First-principles data

compound & symmetry & system & functional & remark & result & experiment \\
\hline
Cu2Ge3O8 & C2/m & - & r2SCAN+U & - & ρ 5.87 g cm⁻³; decomposition energy (negative if stable) 61 meV atom⁻¹ & - \\
CoFe$_3$In$_3$SnO$_{12}$ & R3 & - & r2SCAN+U & - & cell volume per atom 11 Å3/atom & - \\
YbPaO3 & Pnma & - & r²SCAN & the magnetic order is undecided & net magnetization 0.2 μB per atom & - \\
Fe$_5$Pt$_3$ & I4/mmm & double counting: fixed, bands: r2scan, kelvin: 600 & r2SCAN+DMFT at 600 K with a fixed double counting, paramagnetic & - & DMFT-calculated electronic gap of the paramagnet 0.0 eV; largest screened local moment along one axis from paramagnetic DMFT 2.30 μ_B; largest DMFT instantaneous local moment m$_{inst}$ along the spin quantisation axis 2.66 μ_B & - \\
corundum-type chromia & - & - & PBEsol & - & E$_f$ -2.0 eV/atom & formation enthalpy -1135 kJ/mol (eskolaite, 298 K) \\
Cu$_2$Mn$_3$Se$_4$ & P$\bar{4}$3m & - & HSE06 & - & calculated minimum direct band gap 1.77 eV & - \\
chromium(III) fluoride & Imma & - & r2SCAN+U & - & E$_f$ -3.0 eV/atom & CrF3 (hexagonal, R-3c): formation enthalpy -1159 kJ/mol, or -3.0031 eV/atom (298 K) \\
Ti$_2$Zn$_3$Ge & P6$_3$/mmc & - & r²SCAN & - & ρ 6.77 g cm⁻³; E$_{coh}$ per atom 3.23 eV/atom; density of states at the Fermi level 0.544 per eV per atom & - \\
molybdenum monoarsenide & P$\bar{6}$m2 & - & r2SCAN+rVV10 & - & cell volume per atom 16 Å3/atom & - \\
Cr$_3$SiTe$_3$ & Cm & - & r²SCAN & - & ρ 6.01 g cm⁻³; decomposition energy (negative if stable) 481 meV atom⁻¹; E$_{coh}$ per atom 3.06 eV/atom; density of states at the Fermi level 0.54 per eV per atom & - \\
Gd$_3$Y$_{13}$O$_{24}$ & P1 & - & r²SCAN & - & cell volume per atom 15 Å3/atom & - \\
Sm$_4$EuNi$_3$C & C2/m & - & r²SCAN & - & ρ 7.64 g cm⁻³; decomposition energy (negative if stable) 33 meV atom⁻¹; density of states at the Fermi level 0.75 per eV per atom & - \\
MgB$_3$N$_3$Se & P$\bar{1}$ & - & diffusion Monte Carlo on cohesion (with LDA's fixed nodes) & - & diffusion Monte Carlo cohesive energy 5.99 eV/atom & - \\
TbFe4Si2 & #58 & spin-unpolarized & r²SCAN & - & cell volume per atom 13 Å3/atom & - \\
Ga$_3$SbSeS$_2$ & Cm & - & r2SCAN+rVV10 & - & ρ 4.70 g cm⁻³; decomposition energy (negative if stable) 82 meV atom⁻¹; E$_{coh}$ per atom 3.52 eV/atom & - \\
RbLu(NO$_3$)$_4$ & P$\bar{4}$2$_1$c & - & HSE06 & - & calculated band gap 5.8 eV & - \\